* WO<sub>3</sub> (amorphous, OH: 4.1 nm⁻², W native oxide model) vs SiO<sub>2</sub> (amorphous, OH: 4.1 nm⁻²), initial uptake of (1-ethyl-1,4-cyclohexadiene)(ethylbenzene)ruthenium with no inhibitor, gas-phase precursor at a pressure of 10 Pa: transition-state theory on r2SCAN+rVV10 (no better than guessing on published processes) (remark: this method missed its lab check on sticking probabilities; first steps on ideal surfaces, not a film's selectivity; one patch of a glass that a learned potential made; the limits are for a further step that takes 1 s or no time; the reference surface relaxed to a lower form; the slab has a lower form; this approach missed its lab check on selectivity; uptake on SiO2 is rough; uptake on oxidised W is rough) lower limit of log10(uptake rate on oxidized W / uptake rate on SiO<sub>2</sub>) at 150 °C -4.1, lower limit of log10(uptake rate on oxidized W / uptake rate on SiO<sub>2</sub>) at 250 °C -4.7, lower limit of log10(uptake rate on oxidized W / uptake rate on SiO<sub>2</sub>) at 350 °C -4.1, upper limit of log10 of the uptake rate on oxidised W over that on SiO<sub>2</sub> at 150 °C 3.3, upper limit of log10 of the uptake rate on oxidised W over that on SiO<sub>2</sub> at 250 °C 5.5, upper limit of log10 of the uptake rate on oxidised W over that on SiO<sub>2</sub> at 350 °C 6.0